{"formula": "amorphous Al₀.₉Sr₀.₁O₁.₄₅/4H-SiC interface", "xc": "r2SCAN", "remark": "a learned potential made the glass", "insulator density [g/cm³]": 3.064, "insulator's optical permittivity": 2.660}
{"formula": "amorphous Ti0.8Y0.2O1.9 on GaN", "xc": "r2SCAN", "remark": "a learned potential made the glass", "insulator density [g/cm³]": 3.843, "insulator's optical permittivity": 4.634}
{"formula": "amorphous Sc₀.₇Er₀.₃O₁.₅/GaN interface", "xc": "r2SCAN", "remark": "a learned potential made the glass", "insulator density [g/cm³]": 5.407, "insulator's optical permittivity": 4.050}
{"formula": "amorphous Ba0.6Al0.4O1.2 on InGaAs2", "xc": "r2SCAN", "remark": "a learned potential made the glass; this method failed its lab check", "insulator density [g/cm³]": 4.589, "insulator's optical permittivity": 3.132}
{"formula": "amorphous Al₀.₈La₀.₂O₁.₀₉N₀.₂₇/4H-SiC interface", "xc": "r2SCAN", "remark": "a learned potential made the glass", "insulator density [g/cm³]": 3.785, "insulator's optical permittivity": 3.326}
{"formula": "amorphous Sr₀.₉Al₀.₁O₁.₀₅/GaN interface", "xc": "r2SCAN", "remark": "a learned potential made the glass", "insulator density [g/cm³]": 4.289, "insulator's optical permittivity": 3.281}
{"formula": "amorphous AlN/4H-SiC interface", "xc": "r2SCAN", "remark": "a learned potential made the glass", "insulator density [g/cm³]": 2.978, "insulator's optical permittivity": 4.407}
{"formula": "amorphous Al₀.₉Zr₀.₁O₁.₃₃N₀.₁₅/SiGe interface", "xc": "r2SCAN", "remark": "a learned potential made the glass; this method failed its lab check", "insulator density [g/cm³]": 3.361, "insulator's optical permittivity": 3.126}
{"formula": "amorphous Al₀.₈Si₀.₂O₁.₆/InSb interface", "xc": "r2SCAN", "remark": "a learned potential made the glass; this method failed its lab check", "insulator density [g/cm³]": 2.727, "insulator's optical permittivity": 2.516}
{"formula": "amorphous Al₀.₈P₀.₂O₁.₇/GaN interface", "xc": "r2SCAN", "remark": "a learned potential made the glass", "insulator density [g/cm³]": 2.530, "insulator's optical permittivity": 2.348}
{"formula": "amorphous Ti₀.₇Hf₀.₃O₂/InP interface", "xc": "r2SCAN", "remark": "a learned potential made the glass; this method failed its lab check", "insulator density [g/cm³]": 4.977, "insulator's optical permittivity": 4.516}
{"formula": "amorphous Al₀.₈Mg₀.₂O₁.₄/4H-SiC interface", "xc": "r2SCAN", "remark": "a learned potential made the glass", "insulator density [g/cm³]": 2.905, "insulator's optical permittivity": 2.667}
{"formula": "amorphous Ti1O1.71N0.19 on 4H-SiC", "xc": "r2SCAN", "remark": "a learned potential made the glass", "insulator density [g/cm³]": 3.338, "insulator's optical permittivity": 4.990}
{"formula": "amorphous Sc₀.₈Y₀.₂O₁.₅/GaN interface", "xc": "r2SCAN", "remark": "a learned potential made the glass", "insulator density [g/cm³]": 3.964, "insulator's optical permittivity": 4.059}
{"formula": "amorphous Al₂O₃/ML WS₂ interface", "xc": "r2SCAN", "remark": "a learned potential made the glass; this method failed its lab check", "insulator density [g/cm³]": 3.015, "insulator's optical permittivity": 2.713}
{"formula": "amorphous Sr0.7Al0.3O0.99N0.11 on Ge", "xc": "r2SCAN", "remark": "a learned potential made the glass; this method failed its lab check", "insulator density [g/cm³]": 4.067, "insulator's optical permittivity": 3.266}
{"formula": "amorphous CaO/GaN interface", "xc": "r2SCAN", "remark": "a learned potential made the glass", "insulator density [g/cm³]": 2.974, "insulator's optical permittivity": 3.377}
{"formula": "amorphous Al0.9La0.1O1.5 on 4H-SiC", "xc": "r2SCAN", "remark": "a learned potential made the glass", "insulator density [g/cm³]": 3.393, "insulator's optical permittivity": 2.827}
{"formula": "amorphous Al0.8Ca0.2O1.4 on GaP", "xc": "r2SCAN", "remark": "a learned potential made the glass; this method failed its lab check", "insulator density [g/cm³]": 2.839, "insulator's optical permittivity": 2.676}
{"formula": "amorphous Al₀.₈Ba₀.₂O₁.₄/4H-SiC interface", "xc": "r2SCAN", "remark": "a learned potential made the glass", "insulator density [g/cm³]": 3.348, "insulator's optical permittivity": 2.614}
{"formula": "amorphous Sc₀.₉Lu₀.₁O₁.₅/ML WS₂ interface", "xc": "r2SCAN", "remark": "a learned potential made the glass; this method failed its lab check", "insulator density [g/cm³]": 4.330, "insulator's optical permittivity": 4.154}
{"formula": "amorphous AlO₀.₆N₀.₆/Si interface", "xc": "r2SCAN", "remark": "a learned potential made the glass; this method failed its lab check", "insulator density [g/cm³]": 3.007, "insulator's optical permittivity": 3.534}
{"formula": "amorphous Al₀.₉Hf₀.₁O₁.₁₃N₀.₂₈/Si interface", "xc": "r2SCAN", "remark": "a learned potential made the glass; this method failed its lab check", "insulator density [g/cm³]": 3.823, "insulator's optical permittivity": 3.201}
{"formula": "amorphous Al0.9Ba0.1O1.45 on monolayer MoSe2", "xc": "r2SCAN", "remark": "a learned potential made the glass; this method failed its lab check", "insulator density [g/cm³]": 3.140, "insulator's optical permittivity": 2.626}